First-principles data

CaPtAl11 in No. 12 / DFT-r2SCAN / maximum ρλ over the transport axes: 16.0 ×10⁻¹⁶ Ω m²
KCr3Se3 in No. 176 / DFT-r2SCAN / average partial charge on potassium by Bader partitioning: 0.83 e / average partial charge on chromium by Bader partitioning: 0.81 e / average partial charge on selenium by Bader partitioning: -1.09 e